Computed values

quartz (silica) [P3₂21, trigonal], Na-Al pair (Naᵢ–Al_Si), charge +1, spin 1/2, about C1 symmetry, nucleus: Na with 6 O at 2.18 to 2.55 Å, part of the defect, 3.45 Å from the atom with the most spin by HSE06 (remark: HSE06, which gave the structure, may spread the hole too far) => ²³Na quadrupolar coupling constant C_Q -5.46 MHz, asymmetry parameter of the electric-field-gradient (EFG) tensor 0.56, spin density integrated over the atom's Voronoi cell 0.000 electrons
diamond cubic Si [Fd-3m], Au on Si's site next to interstitial Na, charge +1, spin 1/2, about Cs symmetry, nucleus: Na with 9 Si at 2.52 to 2.84 Å and 1 Au at 2.68 Å, part of the defect, 4.47 Å from the atom with the most spin by DD-PBE0 on HSE06 geometries (remark: the ground state is unsure) => ²³Na quadrupolar coupling constant C_Q -0.45 MHz, spin density integrated over the atom's Voronoi cell 0.006 electrons